Computed values

[WC] MoSi4V in C2/m, No. 12, using the TaMoSi4 cell parameters: density of states within about 0.2 eV of the Fermi energy = 0.384 states/eV per atom
[PBEsol] GaIrTiZn in F-43m, No. 216, using the MgTiIrGa cell parameters: theoretical direct gap Eg,dir = 0.505 eV